First-principles data

*CH3CH2I → *CH2CH2I + *H on PF3*-precovered Ir(111), 2.9 PF3* nm⁻², cell cross-section 1.03 nm^2; RPBE//rev-vdW-DF2 (remark: not checked against measurements); reaction energy E_rxn, non-interacting separate adsorbates: 0.73 eV